DFT results

orthorhombic VIrBe [Pnma] by DFT (r2SCAN) => states at Fermi level 0.545 per eV per atom
tetragonal BaRhSi [P4/nmm] by optB86b-vdW => states at Fermi level 0.817 per eV per atom
tetragonal Ba9Mn2O9 [I4/mmm] by DFT (r2SCAN) => states at Fermi level 0.145 per eV per atom
orthorhombic ScZr2Si3 [Cmcm] by DFT (PBE) => states at Fermi level 0.52 per eV per atom